Simulation summary

Task: estimate the r2SCAN meta-GGA result for a neutral Zr vacancy in Zr4TiN5 (space group I4/m) (30-atom cell).
Answer: mean outward displacement of first-shell atoms from the defect site 0.089 Å and maximum atomic displacement in the host lattice 0.179 Å

Task: estimate the DFT (PBEsol) result for Rh_Ge in A15 niobium-germanium (25% Rh-doped).
Answer: density of states within about 0.4 eV of the Fermi energy 0.963 states/eV per atom

Q: What does MS1 give for CaRhFeP2 (space group F222)?
A: The density of states within about 0.4 eV of the Fermi energy is 0.338 states/eV per atom.

Q: What does r2SCAN+D3(BJ) give for CaBiTeSeBr (space group C2/m) (remark: doubtful: it includes the strain energy of another functional's geometry)?
A: The formation enthalpy is -1.30 eV per atom.

Q: What does HSE06 hybrid DFT give for CsCdZn3As3 (space group Pmm2)?
A: The calculated largest spacing between adjacent energy levels near the Fermi level is 0.638 eV and the calculated highest occupied to lowest unoccupied eigenvalue gap is 0.638 eV.

Q: What does DFT (PBEsol) give for V_Se (q = 0) (next to 1 Cu and 3 Pd) in Pd5CuSe8 (space group I-4m2) (relative to the pure elements, supercell of 28 atoms)?
A: The formation energy E_f is 1.30 eV.

Q: What does vdW-DF-cx give for the Ti5VIr6(001) surface (space group Immm) (6.1-Å-thick slab)?
A: The density of states within about 0.2 eV of the Fermi energy is 1.053 states/eV per atom.

Task: estimate the optB88-vdW result for Ge_Al in CaGa3Al (space group I4mm) (sublattice concentration 1/9).
Answer: density of states within about 0.4 eV of the Fermi energy 0.258 states/eV per atom

Q: What does HSE06 hybrid DFT give for Y4ScSb5 (space group I4/m) (remark: doubtful: it includes the strain energy of another functional's geometry)?
A: The formation enthalpy is -1.34 eV per atom.

Q: What does DFT (PBEsol) give for the ZrNbMn2(110) surface (space group P4/mmm) (8.7-Å-thick slab)?
A: The avg. NN distance rNN is 2.572 Å, the film thickness (nucleus to nucleus) is 6.913 Å and the minimum atomic pair distance r_min is 2.518 Å.

Q: What does HSE12s give for Sc6SbSe5 (space group C2/m)?
A: The calculated band-gap energy is 0.00 eV.

Q: What does AM05 give for Ba5V5O14 (space group P-3m1)?
A: The density of states within about 0.4 eV of the Fermi energy is 0.391 states/eV per atom, the DOS spin polarization near EF is 40.96 % and the max. atomic spin moment ms is 1.683 μB.

Task: estimate the r2SCAN meta-GGA result for La_i (q = 0) in LaPt3Al2 (space group Cmcm) (relative to the pure elements, supercell of 24 atoms).
Answer: formation energy E_f 2.14 eV

Task: estimate the r2SCANh result for MgLa2TiO6 (space group P21/c).
Answer: calculated largest spacing between adjacent energy levels near the Fermi level 4.643 eV and calculated highest occupied to lowest unoccupied eigenvalue gap 4.643 eV

Task: estimate the HSE06 hybrid DFT result for the Ti2In2N(10-11) surface (space group R-3m) (5.4-Å-thick slab) (remark: doubtful: it includes the strain energy of another functional's geometry).
Answer: surface energy 1.63 J/m2

Q: What does HSE06 hybrid DFT give for Pd_Ge in thortveitite-type scandium pyrogermanate (sublattice concentration 1/6)?
A: The doped-site bond distance d_avg, averaged over the 4 nearest neighbours is 1.943 Å and the atomic volume change ΔΩ/Ω0 is 0.827 %.

Q: What does HSE06 hybrid DFT give for the Mg2RuIn(0001) surface (space group P6_3/mmc) (8.3-Å-thick slab)?
A: The density of states within about 0.2 eV of the Fermi energy is 0.467 states/eV per atom.

Task: estimate the rVV10 result for a neutral In interstitial in In2Sb2SeTe5 (space group Cm) (30-atom cell).
Answer: density of states within about 0.4 eV of the Fermi energy 0.362 states/eV per atom

Q: What does DFT-LDA give for the Ca2NiCuSn4(010) surface (space group Amm2) (4.4-Å-thick slab)?
A: The work function Φ is 3.72 eV.

Q: What does DFT (PBEsol) give for Zn4O3S (space group I-42m)?
A: The cell volume per atom is 13.4 Å³ per atom.

Q: What does r2SCAN meta-GGA give for Sc7Ge2Te2 (space group Imm2)?
A: The cell volume per atom is 22.5 Å³ per atom.

Task: estimate the r2SCAN meta-GGA result for RbAuC2 (space group P4/mmm).
Answer: formation enthalpy 0.07 eV per atom

Task: estimate the HISS result for a thin (0001)-oriented layer of cobalt (Co) (roughly 10 angstroms thick) (remark: doubtful).
Answer: work function Φ 4.77 eV

Q: What does r2SCAN+rVV10 give for Co_Ni in ZrNiInSe3 (space group Cmcm) (sublattice concentration 1/6) (remark: doubtful: the run may have ended in a false, metastable or unconverged electronic or spin state)?
A: The DOS spin polarization near EF is -39.11 % and the total spin magnetic moment of the cell is 6.477 μB.